DFT results

Calculations on interstitial molecular H₂ in low-density amorphous InGaZnO₄ (ρ = 4.75 g/cm³) (mean over sites beside voids) with DFT (r2SCAN) (remark: a learned potential made the glass; not checked against measurements) yield a lowest single-hop barrier (charge 0, from H2 to one H on metal and a hydroxyl) of 0.35 eV.